DFT results

We ran PBEsol on orthorhombic AlGa4P4As(100) surface (space group Imm2) (7.8 Å thick film) and found that its surface formation energy is 0.85 J/m^2.
We ran PET-MAD-S 1.6 (machine-learned potential) on the (110) surface of antifluorite Li2S (space group Fm-3m) (8.1 Å film) and found that its surface formation energy is 0.60 J/m^2.
When trigonal Ge2SbAuTe5(11-20) surface (space group P3m1) (4.2 Å thick film) is calculated with LDA (remark: doubtful: it includes the strain energy of another functional's geometry), the surface formation energy is 0.38 J/m^2.
We ran PBEsol on cubic AlAs(110) surface (18.2 Å thick film) and found that its surface formation energy is 0.82 J/m^2.
When CsCl-type CoBe(110) surface (9.2 Å thick film) is calculated with PBEsol (remark: doubtful: it includes the strain energy of another functional's geometry), the surface formation energy is 3.46 J/m^2.
We ran PBEsol on hexagonal GaPtY(10-10) surface (space group P-62m) (12.6 Å thick film) and found that its surface formation energy is 1.65 J/m^2.
We ran rSCAN on orthorhombic BaSi(001) surface (space group Cmcm) (22.5 Å thick film) (remark: doubtful: it includes the strain energy of another functional's geometry) and found that its surface formation energy is 0.47 J/m^2.
When rhombohedral MnNi(10-10) surface (space group R-3m) (3.5 Å thick film) is calculated with MEAM (force field), the surface formation energy is 1.64 J/m^2.